Within r²SCAN, monoclinic HfNb2Mo8 in C2/m, no. 12 is found to have a Mo–Mo nearest-neighbor distance of 2.71 Å, a Nb–Mo nearest-neighbor distance of 2.72 Å and a Hf–Mo nearest-neighbor distance of 2.81 Å. Within r²SCAN, hexagonal TiMo2GaC2 in P63/mmc, no. 194 is found to have a Mo–C nearest-neighbor distance of 2.12 Å, a Ti–C nearest-neighbor distance of 2.15 Å and a Mo–Ga nearest-neighbor distance of 2.75 Å. tetragonal BaCa2Mg2 in P4/mbm, no. 127 was studied in r²SCAN, where its Ca–Mg nearest-neighbor distance equals 3.43 Å and its Ba–Ba nearest-neighbor distance equals 3.75 Å. Within r²SCAN+rVV10, orthorhombic RbPu2Br7 in Cmmm, no. 65 is found to have a Pu–Br nearest-neighbor distance of 2.84 Å and a Rb–Br nearest-neighbor distance of 3.86 Å. Within r²SCAN, hexagonal ordered Ni3Sn0.5Ge0.5 in P-6m2, no. 187 is found to have a Ni–Ni nearest-neighbor distance of 2.46 Å, a Ni–Ge nearest-neighbor distance of 2.54 Å and a Ni–Sn nearest-neighbor distance of 2.57 Å. monoclinic BaLaAg2 in P21/m, no. 11 was studied in r²SCAN, where its Ag–Ag nearest-neighbor distance equals 2.92 Å, its La–Ag nearest-neighbor distance equals 3.21 Å and its Ba–Ag nearest-neighbor distance equals 3.29 Å. monoclinic TlMgAuSe2 in P2/c, no. 13 was studied in r²SCAN+rVV10, where its Au–Se nearest-neighbor distance equals 2.43 Å, its Mg–Se nearest-neighbor distance equals 2.62 Å and its Tl–Se nearest-neighbor distance equals 3.32 Å. Within r²SCAN+U, hexagonal TlNiCl3 in P63/mmc, no. 194 is found to have a Ni–Cl nearest-neighbor distance of 2.41 Å and a Tl–Cl nearest-neighbor distance of 3.44 Å. Within r²SCAN, Rb3NpF7 in Cm is found to have a Np–F nearest-neighbor distance of 2.21 Å and a Rb–F nearest-neighbor distance of 2.73 Å. NaLa(SeO3)2 in P21/c was studied in r²SCAN, where its Se–O nearest-neighbor distance equals 1.69 Å, its Na–O nearest-neighbor distance equals 2.30 Å and its La–O nearest-neighbor distance equals 2.47 Å. monoclinic Sr2Fe2Ge2N in C2/m, no. 12 was studied in r²SCAN, where its Fe–N nearest-neighbor distance equals 1.81 Å, its Fe–Ge nearest-neighbor distance equals 2.44 Å and its Sr–N nearest-neighbor distance equals 2.76 Å. Within r²SCAN, monoclinic Y3NiSn3 in C2/m, no. 12 is found to have a Ni–Sn nearest-neighbor distance of 2.55 Å, a Sn–Sn nearest-neighbor distance of 2.98 Å and an Y–Sn nearest-neighbor distance of 3.02 Å.